Calculated properties

[LDA] C49 TiSi2 (space group Cmcm), neutral Si vacancy (8-fold site), 30-atom cell, Ti-rich (remark: doubtful: it includes the strain energy of another functional's geometry): formation energy = 0.72 eV
[r2SCAN+SOC] Y3PtPd2In3 (space group P31m), neutral H interstitial, 27-atom cell, from the pure elements (remark: doubtful: it includes the strain energy of another functional's geometry): formation energy = -0.51 eV
[vdW-DF3-opt2] Sr2HgGe (space group Fm-3m), neutral Sr vacancy, 32-atom cell, from the pure elements (remark: doubtful: it includes the strain energy of another functional's geometry): formation energy = 2.43 eV
[LDA] MgY2Cu2 (space group P4/mbm), neutral Mg antisite on the Y site, 30-atom cell, from the pure elements (remark: doubtful: it includes the strain energy of another functional's geometry): formation energy = 0.91 eV
[r²SCAN] WMoSe3Te (space group P-6m2), neutral Te-on-W antisite, 48-atom cell, from the pure elements (remark: doubtful: it includes the strain energy of another functional's geometry): formation energy = 5.28 eV
[r2SCAN+rVV10] Y2Zn3Ge (space group Fmmm), neutral Y vacancy (next to 4 Ge and 8 Zn), 36-atom cell, from the pure elements (remark: doubtful: it includes the strain energy of another functional's geometry): formation energy = 3.50 eV
[rev-vdW-DF2] NbW2MoS8 (space group Pmm2), neutral S antisite on the W site (site 1 of 2), 24-atom cell, from the pure elements: formation energy = 5.40 eV
[r²SCAN] Cs4Sb2O5 (space group Cm), neutral Sb vacancy (site 2 of 2), 44-atom cell, from the pure elements: formation energy = 7.05 eV
[HSE] Ti3PtC2 (space group P63/mmc), neutral Ti vacancy (6-fold site), 48-atom cell, from the pure elements (remark: doubtful: it includes the strain energy of another functional's geometry): formation energy = 7.83 eV
[r2SCAN+D4+SOC] In7PAs4Sb2 (space group P1), neutral P antisite on the As site (site 4 of 4), 28-atom cell, from the pure elements (remark: doubtful: it includes the strain energy of another functional's geometry): formation energy = 0.12 eV
[LDA] AgSn2 (space group I4/mmm), neutral Sn vacancy, 27-atom cell, Ag-rich (remark: doubtful: it includes the strain energy of another functional's geometry): formation energy = 1.11 eV
[r²SCAN] Mg2Pd4AuBi (space group R-3m), neutral Mg antisite on the Bi site, 32-atom cell, from the pure elements: formation energy = -1.00 eV
[PET-MAD-S 1.6 (machine-learned potential)] TaMoSe3Te (space group Pmm2), neutral Mo antisite on the Ta site (next to 6 Se), 24-atom cell, from the pure elements (remark: doubtful: it includes the strain energy of another functional's geometry): formation energy = 0.68 eV
[LDA] SnZrNb2S8 (space group P3m1), neutral Nb vacancy (site 1 of 2), 48-atom cell, from the pure elements (remark: doubtful: it includes the strain energy of another functional's geometry): formation energy = 4.80 eV
[SevenNet-l3i5 (machine-learned potential)] ZrP2O6F2, neutral O vacancy in a sheet, 33-atom cell, from the pure elements: formation energy = 4.49 eV
[LDA] Pb3S2Te (space group P-1), neutral Pb vacancy (next to 3 S and 3 Te), 24-atom cell, from the pure elements (remark: doubtful: it includes the strain energy of another functional's geometry): formation energy = 2.14 eV
[TM] ScInN2 (space group Pmmm), neutral N vacancy (next to 6 Sc), 24-atom cell, from the pure elements (remark: doubtful: it includes the strain energy of another functional's geometry): formation energy = 4.39 eV
[r²SCAN] CdHg2SeTe2 (space group Cm), neutral Cd interstitial, 36-atom cell, from the pure elements (remark: doubtful): formation energy = 1.30 eV
[r²SCAN] Co3Pd (space group P4/mmm), neutral Pd vacancy, 32-atom cell, Co-rich: formation energy = 1.48 eV
[TPSS] AlBN2 (space group R3m), neutral Al vacancy, 64-atom cell, from the pure elements (remark: doubtful: it includes the strain energy of another functional's geometry): formation energy = 7.19 eV
[AM05] RbCuC2 (space group P42/mmc), neutral Rb interstitial, 32-atom cell, from the pure elements (remark: doubtful: it includes the strain energy of another functional's geometry): formation energy = 0.32 eV
[HSE] Pt7Ge (space group Fm-3m), neutral Ge antisite on the Pt site (next to 12 Pt), 32-atom cell, Pt-rich (remark: doubtful: it includes the strain energy of another functional's geometry): formation energy = 0.58 eV
[GGA-PBEsol] Cs2V5O13 (space group I4mm), neutral Ne interstitial, 40-atom cell, from the pure elements: formation energy = 0.03 eV
[GGA-PBEsol] Ti4AlGeC2 (space group P-6m2), neutral Al vacancy, 32-atom cell, from the pure elements: formation energy = 3.09 eV